Simulation summary

| crystal | symmetry | functional | remark | magnetization M [Bohr magnetons per atom] |
|---|---|---|---|---|
| Mg2ZrO3 | R-3 | r2SCAN meta-GGA | the magnetic order is undecided | 0.1 |
| Cr2IrSe5 | P2/c | r²SCAN+rVV10 | - | 0.8 |
| Li2NiMn2AlO8 | C2/m | r2SCAN meta-GGA | - | 0.0 |
| LiMn2FeTe4 | I-42m | r²SCAN+rVV10 | - | 0.6 |
| InAl3O6 | R3 | r2SCAN meta-GGA | - | 0.0 |
| L12 Fe3Ga | - | r2SCAN meta-GGA | - | 1.8 |
| Mg2Cd5FeSn4O16 | P1 | r²SCAN+U | the magnetic order is undecided | 0.0 |
| InAl3N4 | R3m | r2SCAN meta-GGA | - | 0.0 |
| BiFe3O6 | Pm | r²SCAN+U+rVV10 | - | 0.0 |
| Cs2RbI2 | Cmcm | rev-vdW-DF2 | - | 0.0 |
| TiCd2 | P6/mmm | optB86b-vdW | - | 0.0 |
| BaCaCl4F16 | I-4 | r²SCAN+rVV10 | - | 0.0 |